Simulation summary

Compound; Symmetry; Case; Method; Result
InGaBP3; P3m1, no. 156; uniaxial [0001] strain of -1%; r2SCAN+D3(BJ); calculated bandgap 0.41 eV
GeSi3; P-4m2; -0.75% biaxial strain in the (001) plane; sX-LDA; calculated bandgap 0.55 eV
Cd3Hg3S2Se4; P1, no. 1; -; HSE06; "direction-averaged hole mass mh (harmonic mean) 0.179 m_0; enthalpy of mixing ΔH_mix from the Cc end members Cd3SSe2 and Hg3SSe2 -4.603 meV atom⁻¹"
Bi2PbSnO6; R-3, no. 148; -; M06-SX; calculated bandgap 2.78 eV